DFT results

| formula | symmetry | case | method | remark | average volume per atom [Å³/atom] |
|---|---|---|---|---|---|
| tetragonal Fe6PtNi | P4/mmm | ordered, space group P4/mmm, 33% unlike pairs | DFT (r2SCAN) | doubtful: it relaxed to a cell whose proportions differ from the given one's by over 8% | 12 |